Simulation summary

SrPb2Bi (space group No. 123), (112) facet / r2SCAN+rVV10 / surface energy 0.6 J/m2
Tl2HfO3 (space group No. 4) / r2SCAN+rVV10 / formation energy -2.1 eV/atom
Hf2ZrPbB5 (space group No. 187) / r2SCAN meta-GGA / net magnetic moment 0.0 μB/atom
Y8Rh5O8(OH)4Se4S4 (space group No. 10) / r2SCAN+D4 / density 5.79 g/cm³ / energy above competing phases 81 meV/atom / states at Fermi level 0.09 per eV per atom
Cs10LiCu4Nb4AsTe20 (space group C2) / r2SCAN+rVV10 / computed band gap 0.0 eV
Cu3AlSiSe5 (space group No. 9) / HSE06 hybrid DFT / formation energy -0.5 eV/atom
LiZn8GaSe2S8 (space group No. 10) / r2SCAN+rVV10 / formation energy -0.9 eV/atom
Sc2Mn3Ge (space group No. 40) / r2SCAN meta-GGA / volume 17 Å³/atom
YB6 (space group Pm-3m), (110) surface / r2SCAN meta-GGA / surface energy 1.6 J/m2
Ca2TiO4 (space group No. 139) / HSE06 hybrid DFT / computed least direct gap 3.77 eV
Cu29Se16 (space group No. 1) / PET-MAD corrected by r2SCAN, by classical dynamics / log tracer diffusion coefficient of Cu (or its upper limit) at 600 K in the perfect crystal -5.28 log₁₀ of cm²/s
MgPtSi (space group Pnma) / r2SCAN meta-GGA / net magnetic moment 0.0 μB/atom
CaYPt4Si4 (space group No. 99) / r2SCAN meta-GGA / volume 17 Å³/atom
Ti2Se3S (space group R-3m), (10-11) surface / r2SCAN meta-GGA / surface energy 0.6 J/m2
ordered LiGa0.5Al1.5O2N (space group No. 26) / r2SCAN+rVV10 / net magnetic moment 0.0 μB/atom
CaCuI (space group No. 164) / r2SCAN meta-GGA / density 4.24 g/cm³ / energy above competing phases 110 meV/atom / cohesive energy 3.29 eV/atom / states at Fermi level 0.22 per eV per atom
CoNi9 (space group P21) / r2SCAN meta-GGA / largest atomic moment 2.06 μB / size of the spin polarisation at Fermi level 73 %
Ca3Ag8BeV16O48 (space group No. 1) / r2SCANh / density 4.00 g/cm³ / energy above competing phases 24 meV/atom
BeSi4O9 (space group No. 5) / HSE06 hybrid DFT / computed least direct gap 7.79 eV
CaNd2Os3Si9 (space group No. 65) / r2SCAN meta-GGA (remark: 4f moments left out) / net magnetic moment 0.0 μB/atom
YInSe2 (space group No. 166) / r2SCAN+rVV10 / net magnetic moment 0.0 μB/atom
SrCaCdF6 (space group No. 164) / r2SCAN meta-GGA / computed band gap 4.6 eV
LaSc18Hf5N24 (space group No. 139) / DFT (PBEsol) / volume 11 Å³/atom
FrPaO3 (space group Pm-3m), (310) surface / r2SCAN+rVV10 / surface energy 0.9 J/m2